We ran PBE0-D3(BJ) on gaseous TeCl (remark: spin-orbit coupling is treated only roughly) and found that its Te-Cl bond length (central atom to ligand) is 2.310 Å, its IAO net atomic charge on the central tellurium atom is 0.27 e and its QTAIM atomic charge q(Te) at the central atom is 0.44 e.
When SrTiO3 (perovskite, 4 f.u. cell, 1 Mg in place of Sr) (stress-free, space group Pm, pseudocubic axes a ≤ b ≤ c) is calculated with DFT (LDA) (remark: the same calculation in r2SCAN+rVV10 missed its lab check; the cell is polar, so this may be a frozen ferroelectric's response; omits the quantum motion that keeps real SrTiO3 non-polar), the a-axis soft-mode frequency is 104 cm⁻¹, the soft-mode frequency ω_s in the b direction is 100 cm⁻¹, the c-axis soft-mode frequency is 169 cm⁻¹, the soft-mode share of the a-axis lattice permittivity is 0.17, the soft-mode fraction of the ionic dielectric constant along b is 0.27 and the fraction of the c-axis ionic permittivity due to the soft mode is 0.11.
We ran LAK with a full core hole on r2SCAN geometries on an O atom (of a hydroxyl; neighbours Zn at 2.02 Å (which has 4 O), Zn at 2.09 Å (5 O), In at 2.17 Å (6 O); H at 0.996 Å; 1.0 Å from the defect) at interstitial H (charge +1; as a hydroxyl; nearest metals Zn at 2.4 Å, In at 2.6 Å, Zn at 2.6 Å, Ga at 2.7 Å and In at 2.8 Å) in amorphous oxide with a metal composition of In:Ga:Zn = 2:1:1 (remark: such values missed their lab check; a learned potential made the glass; includes a lasting rearrangement of the glass) and found that its O K-edge XANES onset shift (same atom, with defect minus without) is 1.94 eV and its ΔE_centroid (O K-edge XAS, relative to the same atom without the defect) is 1.22 eV.
We ran ωB97X-D3(BJ) on gaseous BH3(AsH3) (name: (arsine)trihydridoboron) and found that its Hirshfeld charge on B is -0.13 e, its Hirshfeld atomic charge of each terminal H bound to the B centre is -0.08 e and its Hirshfeld charge on the arsine ligand is 0.36 e.
We ran B3LYP-D4/C-PCM on the second transition state in the aqueous cleavage of the Si-N bond of Si(OH)3-NH2 (a cluster model of silicon nitride) by HF2⁻ (3 further explicit waters, etchant at 1 mol/L, associative path; at this point: Si-N breaks) and found that its interatomic distance r(Si-N) for the bond to the departing group is 2.556 Å and its absolute value of the imaginary frequency is 72 cm⁻¹.
When a surface Ti atom (bonded to 5 N, and to N of the adsorbate; 0.1 Å below the adsorbate-free surface's top heavy atom) beside intact adsorbed BuNH2 on pristine TiN(100) (surface concentration Γ = 0.86 nm⁻²) is calculated with RPBE ΔSCF on r2SCAN+rVV10 geometries (remark: its lab check passed, but had no case like this; its calibration, in a metal, may not carry over), the Ti 2p3/2 binding energy (referenced to the Fermi level, calibrated to one measured line) is 454.87 eV.
When the gas-phase dissociative ionization e⁻ + MoO2Cl(NMe2) → MoOCl(NMe2)⁺ + O + 2 e⁻ is calculated with B2GP-PLYP-D3(BJ)//ωB97X-D3(BJ) (remark: not checked against measurements; spin-contaminated), the thermodynamic threshold energy at 0 K is 14.31 eV.
We ran rev-vdW-DF2 on the reaction W(CH2)(CH3)* → W(CH3)* + CH2* on Si-terminated tetragonal WSi2(112) and found that its W–C distance in the transition state, breaking bond is 3.41 Å, its abs(ν_imag) at the TS, rigid slab is 182 cm⁻¹, its net Bader charge of the adsorbate at the transition state is -0.78 e and its change in forward activation energy on including zero-point energy is -0.05 eV.
We ran scalar-relativistic LDA on a pair of neutral Ti and In atoms in vacuum (lowest-lying state found, classical elastic scattering, repulsive part of the interaction, vs. relative kinetic energy) (remark: not checked against measurements) and found that its momentum transfer cross-section σ_mt at a collision energy of 100 eV is 4.40 Å², its momentum transfer cross-section σ_mt at a collision energy of 300 eV is 2.65 Å², its momentum transfer cross-section σ_mt at a collision energy of 1000 eV is 1.41 Å² and its momentum transfer cross-section σ_mt at a collision energy of 3000 eV is 0.723 Å².
When the gas-phase ion-pair formation e⁻ + V(SiH3)3 → V(SiH3)2⁺ (rearranged) + SiH3⁻ + e⁻ is calculated with PBE0-D3(BJ)//ωB97X-D3(BJ) (remark: not checked against measurements), the thermodynamic threshold energy at 0 K is 6.00 eV.
When CH3CHOH on the (111) surface of nickel is calculated with rev-vdW-DF2, the nearest surface Ni distance from adsorbate C is 1.95 Å, the nearest surface Ni distance from adsorbate O is 2.08 Å, the longest intra-adsorbate C-H bond length is 1.11 Å, the intra-adsorbate C–C bond length is 1.51 Å, the C-O bond length of the adsorbed species is 1.46 Å and the O-H bond length of the adsorbed species is 0.98 Å.
We ran rev-vdW-DF2 on the reaction CH3C(N)NCH(CH2)CH2* → CH3C(N)NCH(CH)CH2* + H* on Al/Co-terminated CoAl(110) (remark: this method missed its lab check) and found that its E_TS − E_IS, with the adsorbed reactant as initial state is 0.47 eV.
When the decomposition of CH3NC(CH2)NCH3* to CH3NCNCH3* + CH2* on Si-terminated CoSi2(111) with an overlayer of 16.1 Si atoms nm⁻² (1.12 nm² of surface per periodic cell) is calculated with r2SCAN+rVV10//rev-vdW-DF2 (remark: not checked against measurements), the reaction energy relative to isolated adsorbed species, without coadsorbate interactions is 1.18 eV.
We ran DFT (r2SCAN) on the tetragonal P42/nmc phase of ZrO2 with 6.25% Ce on cation sites, the dopants filling neighbouring cation planes one after another, planes normal to the polar phase's b axis (no external stress, supercell composition Zr30Ce2O64) and found that its min(a_pc, b_pc, c_pc) is 5.115 Å, its median of the three pseudocubic lattice parameters is 5.115 Å and its pseudocubic long-axis length is 5.245 Å.
We ran HSE06 (relaxed in HSE06) on substitutional N at the O site in low-density amorphous InGaZnO4 (ρ = 4.75 g/cm³) (O site, original bond lengths 1.86 Å (Ga) and 1.96, 2.00, 2.07 Å (Zn)) (remark: a learned potential made the glass; not checked against measurements, and a related check on crystals missed; one site in one model) and found that its (0/+1) level's depth below the conduction band minimum is 1.51 eV, its (-1/0) level's depth below the conduction band minimum is 1.08 eV, its (-1/+1) level relative to the valence band maximum is 1.01 eV, its (0/+1) level relative to the valence band maximum is 0.79 eV and its (-1/0) level relative to the valence band maximum is 1.23 eV.
When the B-F pair (B_Si–F_i) in 4H-SiC (4H polytype, charge 0, on the Si site with 4 C at 1.89 to 1.90 Å, atom: B with 1 F at 1.52 Å and 3 C at 1.67 to 1.72 Å, part of the defect) is calculated with r2SCAN ΔSCF (remark: such values missed their lab check, which had only other elements), the B 1s core-level shift with respect to B_Si in the -1 charge state is 1.55 eV, the B 1s BE shift due to initial-state effects, relative to the B-on-Si defect at q = -1 is 1.18 eV and the final-state screening term in ΔE_B(B 1s) relative to B_Si(q = -1) is 0.37 eV.
When the reaction [C5H8O2]H* + RuO4 → [C5H8O2]ORuO2(OH)* at a full inhibitor layer of pivalic acid (bound by tBuCOOH + OH* → C5H9O2* + H2O; 2.8 per nm²) on a-SiO2 with an OH site density of 4.1 sites/nm² (lateral cell area 1.45 nm², under 10 Pa of gas) is calculated with transition-state theory on HSE06-D3(BJ)//r2SCAN+rVV10 (remark: not checked against measurements; one patch of a glass that a learned potential made; the slab has a lower form; with estimated vibrations), the log10 of the net rate per site in s⁻¹ at 150 °C, ignoring competing reactions is -9.2, the log10 of the net rate per site in s⁻¹ at 250 °C, ignoring competing reactions is -7.3 and the log10 of the net rate per site in s⁻¹ at 350 °C, ignoring competing reactions is -6.0.
When gaseous Nb(OH)⁻ (quartet, anion of: hydroxoniobium) is calculated with ωB97X-D3(BJ), the ZPE is 0.308 eV.
When a surface O atom (bonded to Ir, and to C of the adsorbate; 0.7 Å above the adsorbate-free surface's top heavy atom) beside reacted Mo(CO)6 (split into C5MoO5 (on Ir and O) and CO (on Ir)) on Ir(111), with a quarter layer of O in fcc hollows (2×2) (coverage 0.98 per nm²) is calculated with r2SCAN on r2SCAN+rVV10 geometries (remark: other products may be lower), the Bader atomic charge q(O) in the electronic ground state is -1.05 e and the final-state partial charge on O from Bader analysis, including the charge of the core hole is -0.69 e.
When a Cl atom (bonded to Hf; one of 2 alike) of intact adsorbed HfCl4 on pristine InP(110) (surface concentration Γ = 0.68 nm⁻²) is calculated with r2SCAN ΔSCF on r2SCAN+rVV10 geometries (remark: its lab check passed, but had no case like this), the Cl 2p3/2 core-electron binding energy (CEBE) from the adsorbate-free substrate's vacuum level on a scale anchored to one measured line is 203.62 eV.
When a free-standing rock-salt (Fm-3m) MgO(110) slab with 10 cation layers (cell: 2×2, cell area: 50 Å², H2O uptake: 3 per face per cell) is calculated with r2SCAN+rVV10 (remark: not checked against measurements), the energy relative to the bulk rock salt (Fm-3m) phase and free H2O at 0 K is 46.6 meV per cation.
We ran one-shot HSE06 on r2SCAN+rVV10 orbitals and geometries on a free-standing (111) film of 5 cation layers cut from non-polar orthorhombic (Pbcn) ZrO2 (indexed on a 5.0 × 5.6 × 5.2 Å cell, with 2 H2O taken up on each face per 48 Å² cell) (remark: the same calculation in r2SCAN+rVV10 missed its lab check; the Pbcn crystal isn't quite a minimum; it may have no barrier to the lower form; only metastable) and found that its surface energy σ (mean of both faces, relative to the crystal and free H2O at 0 K) is 0.22 J m-2 and its ΔE per adsorbed H2O with respect to the clean film (negative when adsorption is favored) is -1.504 eV.
When a Sb substitutional on S in 2H-MoS2 is calculated with DD-RSH-CAM (remark: may be too deep; this method missed its lab check), the (-1/0) level relative to the valence band maximum is 0.15 eV and the (-1/0) level's depth below the conduction band minimum is 1.32 eV.
We ran HSE06 (relaxed in HSE06) on O_i defect in amorphous In-Ga-Zn oxide, cation ratio In:Ga:Zn = 1:4:1 (at a site where it rests at charge 0 as a peroxide ion, with O bonded to Ga at 1.85 Å, and O bonded to Ga at 1.87 Å, Ga at 2.26 Å) (remark: a learned potential made the glass; not checked against measurements, and a related check on crystals missed; one site in one model; includes a lasting rearrangement of the glass; a lower form of another sort isn't counted) and found that its effective electron–electron correlation energy U is -1.13 eV.
We ran r2SCAN + Boltzmann transport with a constant mean free path on Lu5Ni2In4 [Pbam] (r2SCAN structure, axes c < a < b) (remark: this method missed its lab check; so anisotropic that a polycrystal's value can lie far from the mean) and found that its ordinary R_H at 295 K (H ∥ a, low-field limit, negative if electron-like) is -2.44 ×10⁻¹⁰ m³/C, its normal Hall coefficient at 295 K (low field along b, negative for n-type conduction) is 0.758 ×10⁻¹⁰ m³/C, its 295 K low-field ordinary Hall coefficient (B along c, electrons negative, holes positive) is -8.48 ×10⁻¹⁰ m³/C and its low-field ordinary Hall constant at 295 K, averaged over field directions (positive if hole-like) is -3.39 ×10⁻¹⁰ m³/C.
When Hf0.5Zr0.5O2:Gd,Sc (antipolar Pbca, Gd = 3.12% of cations, Sc = 3.12% of cations, compensating V_O = 1.56% of O sites) (zero external stress, random alloy modelled by one Hf15Zr15GdScO63 SQS) is calculated with r2SCAN+rVV10, the ECN(Gd) is 6.0, the average first-shell bond length of Gd is 2.284 Å, the ECN(Hf) is 6.7, the average first-shell bond length of Hf is 2.128 Å, the ECN(Zr) is 6.8 and the average first-shell bond length of Zr is 2.148 Å.
When the gas-phase dissociative ionization e⁻ + ZnEt(nBu) → ZnEt + nBu⁺ (rearranged) + 2 e⁻ is calculated with B2GP-PLYP-D3(BJ)//ωB97X-D3(BJ) (remark: not checked against measurements), the thermodynamic threshold energy at 0 K is 9.86 eV.
When gaseous Zr(NEt2)4 (name: tetrakis(diethylamido)zirconium) is calculated with PBE0-D3(BJ)//ωB97X-D3(BJ) (remark: not checked against measurements; more diffuse functions might bind the anion more; the ion is at best metastable), the AEA is -0.33 eV and the anion vertical detachment energy is 0.04 eV.
When the gas-phase reaction Mg(OtBu)2 + NH3 → Mg(NH2)(OtBu) + tBuOH is calculated with transition-state theory on r2SCAN-D4//PBE0-D3(BJ) (remark: not checked against measurements; the saddle lies below the separated products; the reactants first form a complex; the barrier from the reactants' complex may be much higher), the common logarithm of the pseudo-unimolecular rate constant in s⁻¹ at 200 °C with the co-reactant at 100 Pa is 1.5, the common logarithm of the pseudo-unimolecular rate constant in s⁻¹ at 300 °C with the co-reactant at 100 Pa is 2.8 and the common logarithm of the pseudo-unimolecular rate constant in s⁻¹ at 400 °C with the co-reactant at 100 Pa is 3.6.
When an interstitial H atom near the interface of a Si3N4 layer on Si(001) (d = 8.5 Å into Si from interface 1, 2-fold Si coordination for q = +1, 1-fold for q = -1) is calculated with hybrid DFT (HSE06) (remark: one site in one model; this method missed its lab check), the ε(+1/-1) − E_VBM, Si is 0.86 eV, the E_c − E(+1/-1), Si is 0.27 eV, the ε(+1/-1) − E_VBM, a-Si3N4 is 2.43 eV and the trap level (+1/-1) below E_C of a-Si3N4 is 2.02 eV.
We ran r2SCAN + T-matrix and Boltzmann transport on Fe on C's site in C [Fd-3m] (neutral, 1e20 defects/cm³) (remark: this method missed its lab check) and found that its average mass-only phonon-defect scattering rate at 4 THz is 0.71 ns⁻¹, its average mass-only phonon-defect scattering rate at 6 THz is 5.3 ns⁻¹, its average mass-only phonon-defect scattering rate at 8 THz is 33 ns⁻¹, its average mass-only phonon-defect scattering rate at 12 THz is 370 ns⁻¹, its average mass-only phonon-defect scattering rate at 16 THz is 90 ns⁻¹ and its average mass-only phonon-defect scattering rate at 24 THz is 74 ns⁻¹.
We ran rev-vdW-DF2 on solid Ga(C9H19N2)2Cl (C9H19N2 has SMILES CCC(=NC(C)C)[N-]C(C)C) (molecular solid in C2/c, primitive cell of 2 formula units, assumed to pack like the corresponding aluminum compound) and found that its density is 1.262 g/cm³ and its lattice parameter along the unique axis is 8.040 Å.